First-principles data

| crystal | space group | case | theory | theoretical E_g [eV] |
|---|---|---|---|---|
| Se5Ta | Cmcm | 4.5 GPa | r2SCAN-L | 0.00 |